## alpha-quartz SiO₂, Ag on the Si site (Ag_Si), q = -2, S = 1/2, approximately C2 symmetry
HSE06 results
spin population summed over all Ag atoms: 0.59 electrons
spin population summed over all O atoms: 0.40 electrons
spin population summed over all Si atoms: 0.01 electrons

## diamond cubic Si in Fd-3m, Ag on Si's site, charge -2, spin 1/2, about C1 symmetry
DD-PBE0 on HSE06 geometries results
spin population summed over all Ag atoms: 0.16 electrons
spin population summed over all Si atoms: 0.84 electrons